{"compound": "Sn2Al2WTi", "space_group": "Cc", "method": "DFT-PBEsol", "volume [Å³ per atom]": 20}